DFT results

compound, symmetry, system, functional, remark, result
Al4CoRh2Ir, No. 166, -, LDA, doubtful: it includes the strain energy of another functional's geometry, heat of formation -0.9 eV/atom
Cu3AsSe4, No. 121, "Br_Se center, 1 in 16", r²SCAN, -, DOS within ~0.4 eV of EF 0.394 states/eV per atom
Na5Cl4Br, No. 12, "(110) surface plane, 3.8 Å film", HISS, -, computed energy gap 5.9 eV
Ti4N4SO, No. 8, -, PBEsol, -, heat of formation -1.6 eV/atom
Ta2Hf6Si2GeC, No. 5, -, HISS, -, computed energy gap 0.0 eV
Al5Rh4Ti, No. 123, "(110) surface plane, 6.3 Å film", PBEsol, -, WF 4.7 eV
AlRbS2, No. 40, "(110) surface plane, 5.2 Å film", r²SCAN, -, computed minimum direct band gap 3.188 eV
Pb2Ni3S2, No. 166, "Mg_Ni center, 1 in 12", r²SCAN, doubtful, substitutional energy -0.2 eV